DFT results

orthorhombic Ta<sub>2</sub>O<sub>5</sub> [Cmmm], under uniaxial strain of +3% in the [100] direction by RPBE -> reciprocal of the direction-averaged inverse hole effective mass 2.327 m₀, E<sub>strain</sub> 9.122 meV/atom, uniaxial stress (+ tensile, − compressive) 6.819 GPa